Calculated properties

Nb-doped α-Ga2O3 (R-3c) with 6.25% of the Ga sites substituted (2.6×10²¹ cm⁻³), neutral dopants on a regular lattice, r2SCAN cell of the dopant-free crystal, SOC off; LAK on r2SCAN geometries (remark: not checked against measurements); mean energy of the lowest minority-spin Nb d level in the conduction band above the valence band edge: 5.97 eV; bottom edge of the lowest Nb d level (minority spin) in the CB relative to the VBM: 5.77 eV; E_top(lowest minority-spin Nb d, CB) − E_VBM: 6.09 eV; filling of the lowest minority-spin Nb d level in the conduction band: 0.0 %; localization on Nb of the lowest minority-spin Nb d level in the CB: 77 %